When SiHCl3(ads) → SiHCl2(ads) + Cl(ads) on iPr-amd-precovered (1.3 nm⁻²) Co/Si-terminated CoSi(100) (1.56 nm² cell, iPr-amd: N,N'-diisopropylacetamidinate) is calculated with harmonic transition-state theory on r2SCAN+rVV10//rev-vdW-DF2 (remark: the same calculation in rev-vdW-DF2 missed its lab check on clean surfaces' barriers; any barrier to entering the layer is left out; the saddle is mainly another motion than the bond's breaking; the slab's lower magnetic state isn't used), the log10(reaction probability per collision from the gas) at 300 °C, site blocking by the layer ignored is -0.6.
We ran harmonic transition-state theory on RPBE//rev-vdW-DF2 on the reaction MoO2I2* → MoO2I* + I* on Mo(110) precovered with 10.7 CO per nm² (1.12 nm² cell) (remark: the barrier may be too high, as the path starts above the reactants' lowest state; the saddle has no imaginary mode on a rigid slab; the layer rearranges into a higher form than its reference, and a lower one may exist; may be too fast, as any rise to the separated fragments isn't counted) and found that its log10(reaction probability per collision from the gas) at 300 °C, site blocking by the layer ignored is -37.1.
We ran harmonic transition-state theory on RPBE//rev-vdW-DF2 on the reaction Ru(MeCp)2* → Ru(cyclo[C(CH2)CHCHCHCH])(MeCp)* + H* on Ru(0001) precovered with 1.3 (MeCp) per nm² (1.59 nm² cell) (remark: any barrier to entering the layer is left out; may be too fast, as any rise to the separated fragments isn't counted) and found that its log10(reaction probability per collision from the gas) at 300 °C, site blocking by the layer ignored is -18.2.
When the reaction IrCl(CO)3* → IrCl(CO)2* + CO* on Si-terminated IrSi(011) (axes b < a < c) precovered with 7.6 CH3 per nm² (1.57 nm² cell) is calculated with harmonic transition-state theory on optB88-vdW//rev-vdW-DF2 (remark: the same calculation in rev-vdW-DF2 missed its lab check on clean surfaces' barriers; the layer rearranges into a higher form than its reference, and a lower one may exist; any barrier to entering the layer is left out; may be too fast, as any rise to the separated fragments isn't counted), the log10(reaction probability per collision from the gas) at 300 °C, site blocking by the layer ignored is -11.0.
We ran harmonic transition-state theory on RPBE//rev-vdW-DF2 on the reaction Ir(Me-amd)(CO)2* → Ir(Me-amd)(CO)* + CO* on Ir(111) precovered with 5.0 C2H5 per nm² (1.61 nm² cell, Me-amd: N,N'-dimethylacetamidinate) (remark: may be too fast, as any rise to the separated fragments isn't counted) and found that its log10(reaction probability per collision from the gas) at 300 °C, site blocking by the layer ignored is -29.5.
We ran harmonic transition-state theory on optB88-vdW//rev-vdW-DF2 on the surface step Si3H8* → SiH3SiH2* + SiH3* on Si-terminated tetragonal MoSi2(112) with a preadsorbed I coverage of 5.6 nm⁻² (1.24 nm² cell) (remark: the same calculation in rev-vdW-DF2 missed its lab check on clean surfaces' barriers; the barrier may be far too high, as the path may not begin at the reactant's lowest pose; the surface itself rearranges; the layer rearranges into a higher form than its reference, and a lower one may exist; the search may have missed a lower arrangement of the layer; only an estimate, as no saddle converged) and found that its log10(reaction probability per collision from the gas) at 300 °C, site blocking by the layer ignored is -24.4.
When the elementary step *CH3CH2OH → *CH2CH2OH + *H on Rh(111) in the presence of 1.9 adsorbed MeCp per nm² (1.57 nm² cell) is calculated with harmonic transition-state theory on RPBE//rev-vdW-DF2 (remark: any barrier to entering the layer is left out), the log10(reaction probability per collision from the gas) at 300 °C, site blocking by the layer ignored is -15.4.
When the reaction Ni(tmeda)Cl2* → Ni(CH3N(CH2)CH2CH2N(CH3)CH3)Cl2* + H* on Al/Ni-terminated NiAl(110) precovered with 7.3 CH3 per nm² (1.64 nm² cell, tmeda: tetramethylethylenediamine) is calculated with harmonic transition-state theory on rev-vdW-DF2 (remark: this method missed its lab check on clean surfaces' barriers; any barrier to entering the layer is left out; may be too fast, as any rise to the separated fragments isn't counted; further bonds break past the saddle), the log10(reaction probability per collision from the gas) at 300 °C, site blocking by the layer ignored is -4.5.
We ran harmonic transition-state theory on rev-vdW-DF2 on the reaction SiH2Cl2* → SiHCl2* + H* on Si-terminated tetragonal WSi2(112) precovered with 12.9 O per nm² (1.24 nm² cell) (remark: this method missed its lab check on clean surfaces' barriers; the barrier may be too high, as the path starts above the reactants' lowest state; the surface itself rearranges; the layer rearranges into a higher form than its reference, and a lower one may exist; may include a further rebuilding of the surface) and found that its log10(reaction probability per collision from the gas) at 300 °C, site blocking by the layer ignored is -17.2.
We ran harmonic transition-state theory on rev-vdW-DF2 on the reaction Cu(hfac)(vtms)* → Cu(CF3C(O)CC(CF3)O)(vtms)* + H* on Al-terminated θ-CuAl2(001) precovered with 13.7 H per nm² (1.83 nm² cell, hfac: hexafluoroacetylacetonate, vtms: vinyltrimethylsilane, SiC5H12) (remark: this method missed its lab check on clean surfaces' barriers; the barrier may be far too high, as the path may not begin at the reactant's lowest pose; the surface itself rearranges; the layer rearranges into a higher form than its reference, and a lower one may exist; may include a further rebuilding of the surface; may be too fast, as any rise to the separated fragments isn't counted) and found that its log10(reaction probability per collision from the gas) at 300 °C, site blocking by the layer ignored is -9.3.
We ran harmonic transition-state theory on r2SCAN+rVV10//rev-vdW-DF2 on the reaction Ru(Me-amd)2(CO)2* → Ru(CH3NC(CH3)NCH2)(Me-amd)(CO)2* + H* on Al-terminated RuAl(100) precovered with 1.9 CH3CH(CH2)CH3 per nm² (1.61 nm² cell, Me-amd: N,N'-dimethylacetamidinate) (remark: the same calculation in rev-vdW-DF2 missed its lab check on clean surfaces' barriers; any barrier to entering the layer is left out; may be too fast, as any rise to the separated fragments isn't counted) and found that its log10(reaction probability per collision from the gas) at 300 °C, site blocking by the layer ignored is 0.0.
When the reaction ScCp2Cl* → Sc(cyclo[CCHCHCHCH])CpCl* + H* on Al/Sc-terminated Al3Sc(111) precovered with 6.9 Cl per nm² (2.03 nm² cell) is calculated with harmonic transition-state theory on RPBE//rev-vdW-DF2 (remark: any barrier to entering the layer is left out; may be too fast, as any rise to the separated fragments isn't counted), the log10(reaction probability per collision from the gas) at 300 °C, site blocking by the layer ignored is -27.1.